DFT results

crystal; case; functional; remark; ω_im of N in the fixed host, lowest of three modes [cm^-1]; frequency of the second-lowest of the three nitrogen vibrational modes with the host held fixed [cm^-1]; nitrogen vibrational wavenumber in the fixed host (highest of three modes) [cm^-1]
excess nitrogen atom in a-Ta50Si20N30; in one cell, at the highest saddle of the easiest endless path, with nearby atoms Si 1.69, Ta 1.98, Ta 2.05 Å away; r2SCAN; a learned potential made the glass; 81; 457; 841